At the r²SCAN level, LaIrPdSn2 in P4/nmm shows a Pd 4d electron count per atom (filled states) of 9.3, a band center ε_4d − EF of occupied Pd states of -3.54 eV, a Sn 5s electron count per atom (filled states) of 1.3, a band center ε_5s − EF of occupied Sn states of -7.94 eV, a Sn 5p electron count per atom (filled states) of 2.7 and a band center ε_5p − EF of occupied Sn states of -3.28 eV.
At the r²SCAN level, Ni8FeS8 in Fm-3m shows a magnetic moment of 0.00 μ_B/atom.